With HISS, we obtain for interstitial Li in monoclinic HfO2 in P21/c (net spin 0 μB at charge +1 and 1 μB at charge 0) (remark: one charge is never the lowest (negative U); from an extrapolated curve; such barriers missed their lab check, and real ones can be far lower) a classical electron trapping barrier from configuration-coordinate potential energy curves, defect charge +1 before capture of 0.09 eV and a Marcus electron-capture barrier, q = +1 of 0.10 eV.